| crystal | space group | functional | hole-band spin splitting [meV] | spin-splitting parameter α of the valence band [eV Å] | conduction-electron spin splitting [meV] | spin-splitting strength α in the conduction band [eV Å] |
|---|---|---|---|---|---|---|
| K4Au2IBr | P2/m | r2SCAN with spin–orbit coupling | 0.00 | 0.00 | 0.00 | 0.00 |
| LaAl(BO3)2 | R-3 | r2SCAN with spin–orbit coupling | 0.00 | 0.00 | 0.00 | 0.00 |